First-principles data

Within r²SCAN+rVV10, C6H2N6O2 (space group P21/c) is found to have a ratio of bulk to shear moduli (K/G) of 2.37, a compressional wave velocity of 4.52 km/s, a transverse speed of sound of 2.35 km/s, a Debye sound velocity vD of 2.63 km/s, a characteristic Debye temperature Θ of 361 K and a minimum lattice thermal conductivity of 1.1 W m-1 K-1.